Compound, System, Functional, Remark, Result
amorphous In-Ga-Zn oxide (In:Ga:Zn = 1:1:4), "Zn atom (bonded to 3 O and 1 H; to 4 O without the defect; 1.96 Å from the defect) at an O vacancy holding two H (charge 0; as two H on metals; the missing O was bonded to 1 Ga and 2 Zn; nearest metals Zn at 1.8 Å, Zn at 1.9 Å, Ga at 2.4 Å, Zn at 3.3 Å and Ga at 3.3 Å)", LAK on r²SCAN geometries, such values missed their lab check; a learned potential made the glass, C_Q (e²qQ/h) of ⁶⁷Zn 41.0 MHz
gaseous Cr(acac)2, name: bis(acetylacetonato)chromium, r²SCAN-D4//ωB97X-D3(BJ), not checked against measurements, ionization energy without geometry relaxation 6.84 eV; adiabatic ionization potential 6.16 eV; adiabatic electron affinity 0.48 eV; vertical photodetachment energy of the anion 0.67 eV
amorphous InGaZnO4 of low density (5.24 g/cm³), "O atom (bonded to 2 Ga and 1 Zn; 3.46 Å from the defect) at interstitial H (charge +1; as a hydroxyl; nearest metals Ga at 2.4 Å, Ga at 2.5 Å, Ga at 2.5 Å, Ga at 2.6 Å and Zn at 2.8 Å)", HSE06 on r²SCAN geometries, such values missed their lab check; a learned potential made the glass, C_Q(¹⁷O) 5.86 MHz
"CH3NH adsorbate on NbSi2(10-12), Si-terminated", -, RPBE//rev-vdW-DF2, the same calculation in rev-vdW-DF2 missed its lab check, "energy of formation from CH4(g), NH3(g) and H2(g) 0.37 eV"